Relaxed structures from a DFT study of an O vacancy holding one H in amorphous Sn-Zn oxide (Sn:Zn = 1:1)

They can include metastable forms and reference structures, such as a clean host or a free molecule. Learned potentials proposed many of the starting structures, and made any amorphous part.

A periodic cell (HO92Sn31Zn31, charge +1), relaxed in r2SCAN:
155
Lattice="12.3863 0 0 0 12.3863 0 0 0 12.3863" pbc="T T T"
O 6.856 1.251 0.222
Sn 8.008 7.718 0.405
Zn 0.354 0.404 0.471
O 8.327 9.802 0.496
O 1.53 11.295 0.478
Zn 3.201 1.235 0.63
O 8.8 5.875 0.621
O 1.696 5.139 0.738
O 5.97 8.616 0.751
Zn 7.527 4.435 0.999
Zn 1.526 7.174 1.02
O 6.106 5.848 1.098
O 9.269 12.383 1.068
Zn 3.485 4.268 1.192
Sn 10.065 10.343 1.282
Sn 0.718 3.32 1.398
O 10.683 8.267 1.395
Sn 4.64 7.284 1.677
O 11.143 4.856 1.829
Sn 3.011 10.552 1.788
O 12.143 1.552 1.924
O 2.92 8.437 1.913
O 6.821 11.575 1.912
O 3.924 12.308 1.896
O 2.744 2.627 1.965
Sn 7.827 1.241 2.091
O 8.234 3.175 2.191
Zn 6.63 9.641 2.353
O 3.655 5.689 2.507
O 7.907 8.173 2.5
O 0.666 7.176 2.826
Sn 11.024 6.751 2.917
Zn 9.716 4.057 3.023
O 6.17 1.521 3.238
O 10.074 10.449 3.224
O 9.184 5.928 3.333
O 4.822 10.095 3.265
O 1.713 10.726 3.285
Zn 11.099 0.932 3.428
O 1.058 3.998 3.355
Sn 5.278 12.121 3.379
O 5.447 7.475 3.519
Zn 1.89 5.751 3.582
Zn 1.635 8.766 3.611
O 9.049 0.759 3.653
Zn 2.842 2.203 3.857
Sn 7.622 6.978 4.116
O 10.692 2.766 4.174
Zn 4.687 5.434 4.165
Zn 8.565 11.306 4.173
O 3.743 0.361 4.591
O 4.276 3.375 4.631
O 11.69 5.596 4.582
H 0.364 9.364 4.614
Zn 1.308 12.081 4.596
O 6.736 11.423 4.651
O 10.593 7.914 4.767
O 1.152 1.759 4.929
O 2.954 8.346 4.876
Sn 11.127 9.873 4.93
O 11.642 11.997 4.885
Zn 5.986 2.438 4.978
Sn 12.288 3.656 4.967
O 6.396 5.642 5.005
Sn 4.877 8.826 5.036
Zn 9.004 2.08 5.076
O 2.965 5.617 5.275
O 7.657 3.316 5.367
O 6.945 8.52 5.359
O 9.438 10.689 5.836
O 8.703 6.363 5.933
Sn 10.786 6.352 6.268
Sn 3.596 4.016 6.434
Zn 2.468 7.235 6.418
O 4.649 10.424 6.365
O 5.761 1.056 6.543
O 10.855 4.213 6.501
Zn 6.933 11.767 6.468
Sn 3.975 0.038 6.579
O 1.146 3.676 6.644
Sn 7.377 4.835 6.647
O 1.847 12.037 6.592
O 9.296 1.226 6.794
Sn 10.639 12.063 6.822
O 3.286 2.024 6.964
O 0.388 6.534 7.039
O 4.448 7.824 6.981
Zn 7.867 8.03 6.956
O 11.714 10.196 6.972
Sn 1.323 1.61 7.078
O 5.549 4.005 7.151
O 11.757 1.347 7.258
O 1.998 8.952 7.644
Sn 10.328 2.8 7.816
Zn 1.057 10.672 7.872
O 2.927 5.089 7.951
Zn 5.864 2.252 8.11
O 8.506 3.856 8.08
O 7.251 6.394 8.115
O 10.251 7.102 8.069
Sn 3.898 9.542 8.153
O 7.285 11.631 8.227
Sn 0.914 4.951 8.352
Zn 5.347 6.86 8.409
Zn 10.318 9.47 8.429
O 3.836 11.658 8.479
Zn 0.534 7.943 8.635
O 8.434 8.842 8.631
O 10.269 11.516 8.728
O 11.859 3.567 8.998
Zn 8.538 0.344 9.125
O 1.55 1.386 9.1
O 5.544 8.796 9.212
Zn 7.082 10.11 9.281
O 9.705 1.961 9.515
O 4.47 2.457 9.476
Sn 8.73 6.967 9.536
Zn 3.338 0.777 9.731
O 7.015 1.982 9.735
Zn 3.596 4.174 9.656
O 4.914 5.567 9.694
O 1.013 6.431 9.664
O 11.667 8.935 9.732
O 1.004 11.091 9.815
Sn 8.416 3.425 10.15
O 1.736 3.976 10.116
O 3.238 9.166 10.066
O 9.403 5.212 10.315
Zn 11.471 11.448 10.277
Sn 0.465 2.408 10.502
O 8.742 12.133 10.941
O 6.999 7.131 11.033
O 6.288 10.505 11.045
O 11.69 0.816 11.198
Sn 5.585 2.262 11.23
O 9.414 7.967 11.204
Zn 1.028 5.456 11.314
Sn 4.97 8.95 11.261
Sn 1.9 10.086 11.263
O 6.898 4.019 11.427
O 4.251 0.787 11.48
Sn 5.582 5.636 11.508
Sn 11.38 8.312 11.639
Zn 9.852 1.179 11.775
O 11.698 6.362 11.889
O 9.364 3.102 11.964
O 12.044 3.676 11.969
O 4.445 3.89 11.978
O 4.183 7.119 12.012
O 0.995 8.473 12.053
O 11.203 10.373 12.058
O 1.524 1.953 12.214
Sn 10.399 4.887 12.227
O 3.703 10.125 12.323
Sn 7.404 11.609 12.265

A periodic cell (HO92Sn31Zn31, charge +1), relaxed in HSE06:
155
Lattice="12.3863 0 0 0 12.3863 0 0 0 12.3863" pbc="T T T"
O 6.862 1.248 0.218
Sn 7.994 7.705 0.399
Zn 0.358 0.412 0.463
O 8.323 9.786 0.5
O 1.518 11.283 0.486
Zn 3.217 1.236 0.636
O 8.797 5.876 0.61
O 1.688 5.133 0.741
O 5.966 8.609 0.741
Zn 7.529 4.428 0.97
Zn 1.516 7.182 1.036
O 6.103 5.855 1.083
O 9.246 12.364 1.07
Zn 3.483 4.272 1.182
Sn 10.051 10.308 1.291
Sn 0.735 3.31 1.39
O 10.698 8.258 1.412
Sn 4.647 7.286 1.674
O 11.127 4.895 1.822
Sn 2.999 10.553 1.791
O 12.153 1.564 1.919
O 2.934 8.442 1.911
O 6.816 11.572 1.905
O 3.924 12.291 1.907
O 2.738 2.631 1.964
Sn 7.819 1.241 2.085
O 8.232 3.168 2.173
Zn 6.621 9.636 2.338
O 3.663 5.697 2.497
O 7.885 8.152 2.486
O 0.667 7.171 2.844
Sn 11.028 6.752 2.929
Zn 9.709 4.075 3.001
O 6.171 1.501 3.231
O 10.073 10.442 3.22
O 1.032 3.994 3.345
O 9.186 5.955 3.335
O 4.833 10.09 3.281
O 1.732 10.716 3.297
Zn 11.096 0.954 3.425
Sn 5.285 12.106 3.38
O 5.441 7.476 3.519
O 9.044 0.778 3.636
Zn 1.898 5.728 3.575
Zn 1.661 8.755 3.621
Zn 2.842 2.193 3.861
Sn 7.615 6.975 4.108
O 10.691 2.784 4.166
Zn 4.69 5.441 4.163
Zn 8.578 11.334 4.177
O 3.766 0.357 4.593
O 4.271 3.372 4.635
O 11.673 5.585 4.587
H 0.344 9.428 4.579
Zn 1.283 12.068 4.61
O 6.742 11.429 4.65
O 10.622 7.912 4.784
O 1.147 1.761 4.931
O 2.978 8.346 4.891
Sn 11.115 9.875 4.932
O 11.627 12.005 4.883
Zn 5.978 2.422 4.972
Sn 12.282 3.658 4.965
O 6.414 5.629 4.986
Sn 4.89 8.833 5.041
Zn 9.014 2.094 5.072
O 2.976 5.604 5.281
O 7.643 3.298 5.386
O 6.944 8.495 5.362
O 9.45 10.699 5.834
O 8.706 6.339 5.919
Sn 10.782 6.336 6.269
Sn 3.608 4.007 6.431
Zn 2.514 7.23 6.432
O 4.649 10.424 6.37
O 10.852 4.2 6.502
Zn 6.906 11.763 6.478
Sn 3.963 0.035 6.574
O 5.74 1.047 6.556
O 1.123 3.665 6.639
Sn 7.383 4.831 6.639
O 1.848 12.048 6.595
O 9.326 1.232 6.784
Sn 10.649 12.064 6.819
O 3.276 2.026 6.953
O 4.465 7.845 7
Zn 7.904 8 6.954
O 11.717 10.21 6.962
Sn 1.32 1.615 7.076
O 5.55 4.018 7.143
O 0.359 6.501 7.053
O 11.766 1.335 7.271
O 2.01 8.947 7.663
Sn 10.336 2.792 7.815
O 2.913 5.056 7.938
Zn 1.059 10.665 7.878
O 10.21 7.109 8.039
Zn 5.867 2.264 8.106
O 8.513 3.856 8.072
O 7.263 6.383 8.113
Sn 3.9 9.549 8.161
O 7.296 11.618 8.23
Sn 0.911 4.933 8.347
Zn 5.375 6.88 8.432
Zn 10.31 9.478 8.438
O 3.827 11.657 8.464
Zn 0.531 7.919 8.64
O 8.425 8.833 8.646
O 10.278 11.518 8.718
O 11.867 3.554 8.996
Zn 8.541 0.341 9.127
O 1.549 1.395 9.097
O 5.527 8.813 9.242
Zn 7.08 10.112 9.303
O 9.696 1.974 9.505
O 4.482 2.47 9.477
Sn 8.731 6.97 9.541
Zn 3.352 0.795 9.721
O 7.021 2.004 9.737
Zn 3.595 4.181 9.653
O 4.892 5.592 9.708
O 1.024 6.404 9.652
O 11.653 8.905 9.733
O 0.987 11.068 9.833
Sn 8.423 3.441 10.135
O 1.732 3.967 10.114
O 3.239 9.207 10.078
O 9.402 5.221 10.307
Zn 11.465 11.461 10.285
Sn 0.471 2.411 10.504
O 8.74 12.137 10.947
O 7.016 7.111 11.029
O 6.29 10.509 11.077
O 11.689 0.833 11.196
Sn 5.6 2.277 11.221
O 9.411 7.958 11.215
Zn 1.012 5.441 11.311
Sn 4.953 8.976 11.276
Sn 1.885 10.08 11.276
O 6.9 4.031 11.401
O 4.263 0.822 11.478
Sn 5.585 5.647 11.504
Sn 11.37 8.31 11.639
Zn 9.843 1.19 11.771
O 9.369 3.125 11.944
O 11.687 6.365 11.867
O 12.045 3.677 11.98
O 4.475 3.894 11.984
O 4.2 7.138 12.011
O 0.982 8.472 12.052
O 11.184 10.355 12.075
O 1.527 1.955 12.211
Sn 10.4 4.898 12.227
O 3.684 10.129 12.335
Sn 7.421 11.61 12.278
